La5Rh15B4 [P4/mmm, #123] by DFT-r2SCAN → volume 15.8 Å³/atom
K2GaI5 [I4mm, #107] by r2SCAN+rVV10 → volume 43.0 Å³/atom